Within r2SCAN+rVV10, KNbO(SeO3)2 (No. 36) is found to have a hole density of states mass of 3.3 m_e, an effective density of valence states at 300 K of 1.5e+20 per cm³ and a distance to the next valence band of 0.00 eV.
Sc2PuBr6 (C2/m) was studied in r2SCAN+rVV10, where its hole density of states mass equals 2.2 m_e, its effective density of valence states at 300 K equals 8e+19 per cm³ and its distance to the next valence band of its spin equals 0.17 eV.
potassium pentadecaphosphide (No. 2) was studied in r2SCAN+rVV10, where its hole density of states mass equals 4.8 m_e, its effective density of valence states at 300 K equals 2.6e+20 per cm³ and its distance to the next valence band equals 0.05 eV.
HgTaI6 (C2/m) was studied in r2SCAN+rVV10, where its hole density of states mass equals 3.9 m_e, its effective density of valence states at 300 K equals 1.9e+20 per cm³ and its distance to the next valence band of its spin equals 0.44 eV.
Within r2SCAN+rVV10, SiTe (Cmc21) is found to have a hole density of states mass of 3.5 m_e, an effective density of valence states at 300 K of 1.6e+20 per cm³ and a distance to the next valence band of 0.26 eV.
Within r2SCAN+rVV10, niobium oxydiiodide (No. 5) is found to have a hole density of states mass of 5.0 m_e, an effective density of valence states at 300 K of 2.8e+20 per cm³ and a distance to the next valence band of 0.09 eV.
Within r2SCAN+rVV10, sodium gallium amide (No. 14) is found to have a hole density of states mass of 9.2 m_e, an effective density of valence states at 300 K of 7e+20 per cm³ and a distance to the next valence band of 0.00 eV.
Er4O3Br4 (No. 25) was studied in r2SCAN+rVV10, where its hole density of states mass equals 4.3 m_e and its effective density of valence states at 300 K equals 2.2e+20 per cm³.